[HISS] normal As–As bond in the vicinity of the In0.5Ga0.5As(001)/Al2O3 interface (In0.5Ga0.5As with As termination), in In0.5Ga0.5As, 1.2 Å from the lower As-terminated In0.5Ga0.5As(001)/Al2O3 interface (no. 2) (remark: one site in one model; one charge is only metastable; a lower state of another sort isn't counted; includes a wider rearrangement of the stack; the same calculation in HSE06 missed its lab check): Fermi level position above the In0.5Ga0.5As VBM where the stable charge state changes between +1 and 0 = -0.06 eV